[r2SCAN meta-GGA] tetragonal Fe2Ni9Sn in #123: 3d-projected electron count per Fe site in the occupied bands = 6.5, EF-referenced center of mass of the occupied Fe 3d partial DOS = -3.81 eV, 3d-projected electron count per Ni site in the occupied bands = 8.8, EF-referenced center of mass of the occupied Ni 3d partial DOS = -2.31 eV, 5s-projected electron count per Sn site in the occupied bands = 1.5, EF-referenced center of mass of the occupied Sn 5s partial DOS = -8.78 eV